Calculated properties

- Heusler Rh₂CuSn (Fm-3m, no. 225): TASK (remark: not checked against measurements) product ρλ of resistivity and mean free path (constant mean free path) 13.7 ×10⁻¹⁶ Ω m²
- AuCu3-type YIn₃, cell and coordinates from the r²SCAN meta-GGA: HSE06 product ρλ of resistivity and mean free path (constant mean free path) 11.2 ×10⁻¹⁶ Ω m²
- B2 RuGa (Pm-3m): LAK (remark: not checked against measurements) product ρλ of resistivity and mean free path (constant mean free path) 5.86 ×10⁻¹⁶ Ω m²
- cubic ZrTi₂H₄ (Fd-3m, no. 227), cell and coordinates from the r²SCAN meta-GGA: PBEsol (remark: its Fermi surface is small, so slight doping could change this greatly) product ρλ of resistivity and mean free path (constant mean free path) 162 ×10⁻¹⁶ Ω m²
- hexagonal HfI₃ (P6₃/mcm, no. 193), cell and coordinates from the r²SCAN meta-GGA: PBEsol (remark: without dispersion, so weakly bound layers or chains may lie too far apart) product ρλ of resistivity and mean free path (constant mean free path, along a) 100 ×10⁻¹⁶ Ω m², product ρλ of resistivity and mean free path (constant mean free path, along c) 27.5 ×10⁻¹⁶ Ω m², product ρλ of resistivity and mean free path (constant mean free path, from the conductivity's mean over directions) 53.2 ×10⁻¹⁶ Ω m²
- L12 Mg₃In (Pm-3m, no. 221), cell and coordinates from the r²SCAN meta-GGA: r2SCAN product ρλ of resistivity and mean free path (constant mean free path) 9.64 ×10⁻¹⁶ Ω m²
- rhombohedral Ti₃Ni₄ (R-3, no. 148), cell and coordinates from the r²SCAN meta-GGA: HSE06 product ρλ of resistivity and mean free path (constant mean free path, along a) 21.1 ×10⁻¹⁶ Ω m², product ρλ of resistivity and mean free path (constant mean free path, along c) 12.9 ×10⁻¹⁶ Ω m², product ρλ of resistivity and mean free path (constant mean free path, from the conductivity's mean over directions) 17.4 ×10⁻¹⁶ Ω m²
- A15 Mo₃Ge, cell and coordinates from the r²SCAN meta-GGA: LAK product ρλ of resistivity and mean free path (constant mean free path) 9.36 ×10⁻¹⁶ Ω m²
- alpha-Ti₃AlC₂: TASK (remark: not checked against measurements) product ρλ of resistivity and mean free path (constant mean free path, along a) 15.0 ×10⁻¹⁶ Ω m², product ρλ of resistivity and mean free path (constant mean free path, along c) 68.4 ×10⁻¹⁶ Ω m², product ρλ of resistivity and mean free path (constant mean free path, averaged over directions) 20.3 ×10⁻¹⁶ Ω m²
- hexagonal ScPdGe (P-62m, no. 189), cell and coordinates from the r²SCAN meta-GGA: r2SCAN product ρλ of resistivity and mean free path (constant mean free path, along a) 18.4 ×10⁻¹⁶ Ω m², product ρλ of resistivity and mean free path (constant mean free path, along c) 10.4 ×10⁻¹⁶ Ω m², product ρλ of resistivity and mean free path (constant mean free path, from the conductivity's mean over directions) 14.6 ×10⁻¹⁶ Ω m²
- tetragonal Nb₅Pd₄P₄ (I4/m, no. 87), cell and coordinates from the r²SCAN meta-GGA: r2SCAN product ρλ of resistivity and mean free path (constant mean free path, along a) 23.9 ×10⁻¹⁶ Ω m², product ρλ of resistivity and mean free path (constant mean free path, along c) 22.3 ×10⁻¹⁶ Ω m², product ρλ of resistivity and mean free path (constant mean free path, from the conductivity's mean over directions) 23.4 ×10⁻¹⁶ Ω m²
- CaCuP (P63/mmc), r2SCAN structure: r2SCAN (remark: its Fermi surface is small, so slight doping could change this greatly; it has a gap, or nearly one, in some functional, so may be no metal) product ρλ of resistivity and mean free path (constant mean free path, along a) 459 ×10⁻¹⁶ Ω m², product ρλ of resistivity and mean free path (constant mean free path, along c) 991 ×10⁻¹⁶ Ω m², product ρλ of resistivity and mean free path (constant mean free path, from the conductivity's mean over directions) 559 ×10⁻¹⁶ Ω m²